Relaxed structures from a DFT study of an O vacancy near the interface of SiO2 on the polar faces of Al0.25Ga0.75N

They can include metastable forms and reference structures, such as a clean host or a free molecule. Learned potentials proposed many of the starting structures, and made any amorphous part.

A periodic cell (Al40Ga118H12N150O145Si66, charge +1, net moment 1 μB), relaxed in HSE06:
531
Lattice="11.0371 11.4701 0 -11.9201 11.4701 0 0.8757 -0.6175 24.9292" pbc="T T T"
N 2.294 8.844 0.447
N -9.189 8.862 0.449
N -2.979 7.192 0.474
N -3.432 18.658 0.504
N -6.87 11.083 0.574
N 4.623 11.069 0.598
N -2.074 4.166 0.684
N 3.287 5.721 0.729
N 0.161 6.449 0.714
N -6.056 7.948 0.687
N 5.415 7.94 0.695
N -2.522 15.64 0.695
N -5.686 16.376 0.749
N 2.848 17.199 0.728
N -0.285 17.928 0.717
N -0.726 9.573 0.845
N -3.703 10.336 0.833
N 7.781 10.327 0.844
N -10.031 11.913 0.829
N 5.8 16.375 0.752
N -1.16 21.051 0.844
N -1.105 1.142 0.927
N 1.033 3.402 0.857
N 1.43 11.884 0.885
N -1.553 12.617 0.935
N -4.701 13.387 0.865
N 6.784 13.38 0.875
N -7.79 14.17 0.948
N 0.59 14.873 0.859
N 3.691 14.179 0.976
Ga -3.448 5.421 1.246
Ga -1.186 7.722 1.232
Ga -7.387 9.313 1.213
Ga 4.088 9.309 1.223
Ga -1.628 19.197 1.241
Ga 1.917 7.044 1.278
Ga -4.257 8.523 1.298
Ga 7.213 8.521 1.317
Al -10.427 10.089 1.29
Al 1.049 10.068 1.293
Ga -5.133 11.568 1.344
Ga -8.177 12.33 1.335
Ga 3.3 12.328 1.316
Ga -0.768 16.179 1.347
Ga -3.894 16.888 1.265
Ga 1.474 18.514 1.274
Ga -2.468 2.403 1.41
Ga 2.785 3.979 1.44
Ga -0.328 4.705 1.351
Al 5.013 6.184 1.387
Al -1.997 10.866 1.43
Al 9.482 10.863 1.436
Ga 6.35 11.561 1.358
Ga -2.913 13.875 1.41
Ga 2.342 15.456 1.438
Al 4.575 17.655 1.377
Al 0.591 1.666 1.461
Al 0.146 13.134 1.466
Ga -6.015 14.652 1.501
Ga 5.47 14.65 1.508
N -3.443 5.459 3.233
N -1.205 7.729 3.209
N -4.321 8.495 3.245
N -7.376 9.242 3.211
N 4.103 9.234 3.223
N 1.101 9.988 3.206
N -3.892 16.931 3.248
N -1.65 19.205 3.216
N 0.66 21.474 3.199
N 0.628 1.652 3.32
N -0.309 4.698 3.29
N 5.002 6.227 3.284
N 1.972 7.022 3.259
N 7.155 8.494 3.262
N -2.04 10.804 3.303
N 9.441 10.805 3.308
N -5.154 11.571 3.292
N 6.332 11.566 3.305
N -8.199 12.338 3.29
N 3.284 12.333 3.289
N 0.182 13.125 3.326
N -2.954 13.888 3.35
N 8.533 13.885 3.349
N -0.756 16.174 3.289
N 4.562 17.7 3.275
N 1.527 18.499 3.256
N 2.806 4.007 3.367
N -6.017 14.688 3.41
N 5.469 14.685 3.416
N 2.362 15.481 3.367
Ga -2.089 4.219 3.924
Al 3.26 5.759 3.918
Ga 0.164 6.491 3.875
Ga -2.968 7.231 3.883
Al -6.058 7.999 3.855
Al 5.42 7.997 3.872
Al 2.383 8.767 3.888
Ga -0.7 9.51 3.856
Ga -3.826 10.285 3.903
Ga 7.658 10.283 3.919
Ga -6.908 11.03 3.918
Ga 4.572 11.028 3.919
Ga -9.973 11.811 3.888
Ga 1.507 11.807 3.875
Ga -1.602 12.606 3.92
Ga 9.881 12.602 3.929
Ga 3.679 14.136 3.943
Ga 0.584 14.92 3.946
Ga -2.533 15.691 3.928
Al -5.605 16.456 3.929
Al 5.878 16.457 3.915
Al 2.818 17.233 3.908
Ga -0.281 17.964 3.876
Ga -3.411 18.703 3.899
Al 1.94 20.243 3.88
Ga -1.142 20.983 3.863
Ga 1.029 3.445 3.952
Ga -4.716 13.355 3.967
Ga 6.768 13.351 3.969
Ga -7.799 14.139 3.956
N 3.232 5.763 5.82
N 0.189 6.458 5.846
N -2.96 7.252 5.832
N -6.068 8.036 5.766
N 5.413 8.031 5.783
N 2.404 8.746 5.814
N -0.706 9.521 5.804
N -9.983 11.82 5.827
N 1.494 11.817 5.821
N -5.6 16.45 5.823
N 5.882 16.451 5.808
N 2.789 17.237 5.808
N -0.259 17.933 5.847
N -3.4 18.723 5.85
N 1.959 20.22 5.805
N -1.146 20.991 5.809
N 0.998 3.451 5.881
N -2.036 4.221 5.868
N -3.866 10.319 5.857
N 7.623 10.314 5.873
N -6.888 11.019 5.879
N 4.598 11.012 5.883
N -1.608 12.596 5.852
N 9.879 12.59 5.861
N -4.737 13.321 5.9
N 6.75 13.316 5.901
N -7.809 14.129 5.891
N 3.672 14.128 5.88
N 0.55 14.927 5.873
N -2.485 15.695 5.873
Al 1.929 6.991 6.427
Ga -1.18 7.745 6.436
Al -7.339 9.263 6.44
Ga 1.056 10.038 6.447
Ga -2.057 10.794 6.419
Ga 9.43 10.789 6.446
Ga 2.338 15.438 6.445
Al -0.742 16.178 6.448
Al 1.483 18.461 6.416
Ga 0.614 1.631 6.475
Ga 2.781 3.968 6.468
Al -0.295 4.703 6.45
Ga -3.402 5.468 6.503
Ga 5.009 6.255 6.513
Ga -4.308 8.513 6.477
Ga 7.173 8.513 6.5
Al 4.143 9.259 6.454
Al -5.162 11.568 6.474
Al 6.324 11.563 6.481
Ga -8.224 12.323 6.484
Ga 3.26 12.319 6.466
Ga 0.169 13.104 6.453
Ga -2.946 13.878 6.451
Ga 8.54 13.873 6.453
Ga -6.029 14.667 6.499
Ga 5.455 14.664 6.481
Ga -3.847 16.943 6.522
Ga 4.569 17.726 6.489
Ga -1.62 19.222 6.458
Ga 0.612 21.51 6.453
N -0.291 4.673 8.333
N 1.934 6.973 8.334
N -0.744 16.147 8.331
N 1.486 18.437 8.319
N 0.649 1.586 8.416
N 2.815 3.928 8.405
N -1.209 7.763 8.376
N -4.347 8.482 8.441
N -7.303 9.237 8.353
N 4.179 9.231 8.369
N -10.414 10.099 8.418
N 1.062 10.098 8.425
N -2.056 10.783 8.35
N 9.439 10.774 8.38
N -5.171 11.589 8.368
N 6.32 11.581 8.374
N -8.251 12.366 8.438
N 3.235 12.361 8.417
N 0.2 13.061 8.395
N -2.953 13.863 8.37
N 8.538 13.857 8.371
N 5.425 14.7 8.435
N 2.369 15.394 8.379
N -1.647 19.245 8.405
N -3.445 5.44 8.452
N 5.058 6.249 8.508
N 7.135 8.483 8.463
N -6.062 14.704 8.455
N -3.895 16.918 8.476
N 4.62 17.718 8.482
Ga 0.119 6.47 8.929
Ga 2.391 8.766 8.925
Ga -1.617 12.582 8.95
Al 3.676 14.151 8.928
Ga -0.326 17.938 8.935
Ga 1.939 20.235 8.903
Ga 1.036 3.398 9.037
Ga -2.061 4.168 9.006
Ga -0.739 9.535 9.007
Ga -3.833 10.289 8.966
Ga 7.659 10.286 8.996
Ga -6.924 11.046 9.016
Ga 4.563 11.043 9.02
Al -9.967 11.845 9.041
Al 1.515 11.864 9.002
Ga 9.868 12.576 8.972
Ga -4.72 13.387 9.024
Ga 6.768 13.381 9.016
Al -7.805 14.153 8.966
Ga 0.588 14.874 9.016
Ga -2.51 15.642 9.013
Ga 2.836 17.158 9.015
Ga 3.275 5.693 9.05
Ga -2.969 7.232 9.077
Al -6.059 8.009 9.129
Al 5.881 16.422 9.125
Ga -3.408 18.711 9.109
Ga -1.149 21.011 9.069
Al 5.428 8.008 9.162
Al -5.607 16.425 9.156
N 0.154 6.5 10.848
N -7.834 14.192 10.812
N 3.644 14.191 10.766
N 1.918 20.159 10.841
N -2.036 4.105 10.915
N 2.353 8.719 10.893
N -3.8 10.292 10.878
N 7.699 10.29 10.91
N -1.623 12.594 10.853
N 9.864 12.589 10.875
N -2.492 15.577 10.923
N -0.283 17.957 10.86
N 1.002 3.318 10.981
N 3.195 5.739 11.038
N -2.946 7.224 11.013
N -0.712 9.572 10.994
N -6.954 11.02 11.004
N 4.536 11.019 10.996
N -9.933 11.856 10.993
N 1.542 11.876 10.956
N -4.676 13.383 10.979
N 6.819 13.383 10.967
N 0.55 14.793 10.958
N 2.765 17.193 10.997
N -6.137 8.074 11.12
N 5.358 8.066 11.149
N -5.619 16.395 11.131
N 5.88 16.396 11.089
N -3.38 18.703 11.052
N -1.099 21.047 11.067
Al 1.866 6.971 11.2
Al 1.439 18.422 11.159
Ga 1.086 10.072 11.336
Al 0.552 1.551 11.546
Ga -0.277 4.681 11.507
Ga -10.312 10.046 11.531
Ga -2.068 10.842 11.494
Ga 9.432 10.835 11.538
Ga -5.135 11.574 11.496
Ga 6.352 11.579 11.508
Ga -8.128 12.456 11.505
Ga 3.37 12.46 11.48
Al 0.105 13.032 11.521
Al -2.902 13.842 11.539
Al 8.586 13.843 11.543
Ga -0.727 16.145 11.512
Ga -4.259 8.529 11.621
Al -7.534 9.329 11.642
Ga -6.106 14.537 11.616
Ga 5.379 14.545 11.565
Ga 2.308 15.362 11.632
Ga 2.745 3.901 11.678
Ga -3.309 5.397 11.659
Ga -1.164 7.737 11.709
Ga 7.23 8.541 11.683
Al 3.983 9.332 11.712
Ga -3.763 16.87 11.674
Ga -1.585 19.206 11.738
Ga 4.965 6.22 11.837
Ga 4.534 17.68 11.776
O 4.635 13.438 13.013
O -8.757 9.714 13.105
O -0.176 12.468 13.144
O -6.866 13.408 13.095
O 0.259 1.003 13.175
H 2.813 3.79 13.207
O -0.057 5.159 13.239
H -0.936 7.879 13.221
O 3.077 9.595 13.24
O -2.603 13.601 13.228
O 8.88 13.63 13.239
H 2.357 15.252 13.156
O -4.956 11.357 13.261
O 6.483 11.357 13.274
O -0.57 16.585 13.257
H -1.365 19.312 13.257
O -2.738 5.22 13.367
O -3.869 8.886 13.37
O 7.577 8.919 13.446
O -3.257 16.668 13.396
O -2.344 11.035 13.625
O 4.53 17.504 13.602
O 4.903 6.057 13.676
O 9.11 11.066 13.664
Si -3.904 10.375 13.947
Si -1.595 12.557 13.908
Si 9.872 12.581 13.935
Si 7.538 10.418 14.012
Si -1.351 5.229 14.181
Si -1.863 16.659 14.198
Si 4.767 13.693 14.629
O 2.769 19.094 14.617
Si -8.45 9.215 14.663
Si -6.704 13.603 14.72
Si 3.159 9.194 14.823
O 5.926 14.854 14.769
O 3.214 7.591 14.94
O -7.02 9.904 14.903
O -5.564 14.774 14.873
Si 3.686 17.786 14.942
Si 4.15 6.283 15.083
O 3.291 14.118 15.139
O -1.211 4.01 15.23
O -1.372 6.548 15.154
O -1.75 15.437 15.248
O 2.58 16.632 15.242
O -1.864 17.974 15.181
O 4.537 9.841 15.311
O -8.161 14.012 15.315
O 3.112 5.073 15.443
O -0.846 1.451 15.482
O -4.428 10.398 15.477
O 5.17 12.42 15.518
O -1.288 12.888 15.456
O 7.064 10.538 15.556
O -6.283 12.313 15.611
O 0.721 14.655 15.697
O 1.212 3.144 15.846
O -9.562 9.518 15.809
O 1.897 9.63 15.765
Si -5.98 10.737 15.813
Si 2.26 15.154 15.821
O -3.725 5.595 15.857
O -4.182 16.979 15.948
Si -0.385 2.92 16.047
Si 2.755 3.6 15.997
Si 5.529 10.916 15.973
Si -0.843 14.367 16.011
Si 6.676 15.552 16.035
Si -4.805 15.464 16.135
O -6.433 6.578 16.293
Si -2.521 6.661 16.264
Si -2.991 18.077 16.314
O 5.12 6.501 16.407
O -2.806 8.258 16.518
O 8.629 8.207 16.552
O -0.584 9.762 16.598
O 7.712 14.51 16.7
O -0.993 21.065 16.671
O -3.768 14.41 16.774
Si 0.957 9.52 17.087
O 5.494 15.751 17.127
Si 0.545 20.852 17.145
Si -2 9.416 17.33
O -6.274 10.17 17.299
O -5.974 15.656 17.251
Si 9.473 9.326 17.378
O 2.554 15.194 17.389
O 5.289 10.756 17.543
O -0.872 3.02 17.601
O 3.019 3.615 17.61
O -2.935 10.713 17.648
O -1.285 14.428 17.584
Si 5.149 17.248 17.629
Si 5.625 5.695 17.736
O -2.015 6.155 17.717
O 8.644 10.686 17.696
O -2.454 17.596 17.765
O 1.034 8.086 17.879
O 0.71 19.453 17.985
Si -2.441 2.971 18.061
O -10.06 10.638 18.13
Si -2.832 14.372 18.101
O 1.431 10.658 18.159
O -4.562 6.294 18.463
O 6.935 6.205 18.574
O 1.762 5.687 18.701
Si 2.718 16.052 18.722
O 3.933 17.126 18.674
Si 3.036 4.734 18.757
O 4.396 5.587 18.791
O -1.545 8.958 18.82
Si -6.413 10.58 18.843
O 8.34 13.063 18.833
Si -3.056 5.786 18.9
O -7.681 11.619 18.921
O -3.084 13.015 18.919
O 1.383 16.957 18.928
O -2.045 20.279 18.863
Si -3.478 11.468 18.99
Si -3.463 17.184 18.962
O -2.918 4.172 19.056
Si 5.184 11.013 19.125
Si 8.208 11.484 19.059
O -3.298 15.576 19.093
Si 1.344 7.177 19.189
O -5.069 11.351 19.224
Si -9.196 11.221 19.348
O 4.319 12.382 19.319
Si 0.948 18.47 19.292
O 6.725 11.163 19.582
Si 1.286 11.139 19.708
O -6.811 9.316 19.795
O 4.517 9.701 19.835
O 3.071 14.909 19.797
O 2.228 1.23 19.939
O 2.623 7.806 19.95
O 1.8 12.653 19.922
O 2.998 3.811 20.139
O -0.255 10.935 20.146
Si 3.267 13.341 20.124
O 2.171 19.124 20.112
O -2.563 6.528 20.245
O 0.109 6.907 20.221
Si 10.248 9.746 20.156
Si -1.47 9.875 20.163
O 9.23 11.003 20.237
O -2.807 10.76 20.279
O -2.996 17.892 20.327
O -0.345 18.283 20.268
Si 3.252 2.311 20.466
O -9.123 10.207 20.592
Si -8.103 8.924 20.72
Si 3.284 9.089 20.691
O 2.149 10.236 20.728
Si -1.28 7.149 21.02
Si -1.719 18.537 21.079
O -1.371 8.743 21.292
O -7.431 13.461 21.348
O -1.848 20.131 21.337
O 3.873 13.432 21.613
O -6.183 11.226 22.094
O 5.318 11.247 22.128
O 3.612 8.631 22.219
O -7.817 8.612 22.274
O -1.381 6.478 22.526
Si -6.633 12.671 22.577
O -1.811 17.911 22.599
Si 4.801 12.661 22.656
O 5.33 4.162 23.247
O -5.321 8.645 23.157
O 6.125 8.641 23.172
O 4.917 15.672 23.246
O 0.006 4.29 23.277
O 2.759 4.697 23.34
O 1.549 7.317 23.262
O -5.434 13.441 23.31
O -0.424 15.756 23.305
O 2.321 16.215 23.343
O 1.09 18.823 23.28
O -1.268 1.935 23.374
O -2.691 4.12 23.39
O -4.067 6.274 23.395
O 7.393 6.253 23.412
O -1.714 13.408 23.39
O 6.011 13.422 23.42
O -3.127 15.6 23.397
O 1.524 0.89 23.456
O 4.689 6.599 23.545
O -2.729 8.349 23.548
Ga -5.46 10.377 23.522
Ga 6.018 10.381 23.539
O 1.116 12.358 23.521
O 8.723 8.323 23.57
Si 2.692 8.388 23.55
O -9.408 9.918 23.61
O 10.338 10.347 23.632
O -1.145 10.374 23.628
O -3.724 10.916 23.558
O 7.765 10.899 23.562
O -7.861 12.296 23.623
O 4.256 18.088 23.558
Si 2.253 19.869 23.576
Ga 1.196 5.578 23.696
Si -2.51 6.763 23.658
O 2.026 9.881 23.665
Ga -4.891 15.236 23.732
Ga 6.584 15.206 23.739
Ga 0.754 17.065 23.693
Si -2.966 18.209 23.696
Si -1.265 3.475 23.799
Si -5.315 7.247 23.843
O 3.695 12.138 23.797
Si -1.702 14.949 23.809
Ga -0.215 0.595 23.885
Si 4.204 5.078 23.866
Si 6.149 7.243 23.852
Ga -0.633 12.083 23.885
Si 3.771 16.561 23.857
Si 8.864 9.85 24.002
Si -2.614 9.872 23.995
Si -9.2 11.466 24.005
Si 2.279 11.424 24.061
H 1.934 2.776 24.764
H 0.099 9.054 24.755
H -3.853 12.744 24.77
H 7.613 12.737 24.781
H 1.493 14.235 24.765
H -0.347 20.525 24.754
H -6.846 13.597 24.865
H 4.662 13.607 24.895
